[DFT (PBEsol)] potassium tantalum bismuth oxide K2TaBiO6 (P4/mmm), same cell size and shape as K2TaNbO6: mean density of states in a window of roughly ±0.2 eV centred on E_F = 0.110 states/eV per atom
[HSEsol] diamond cubic Si (Fd-3m): calculated energy band gap = 1.1 eV [experiment: band gap = 1.12 eV (cubic, 298 K)]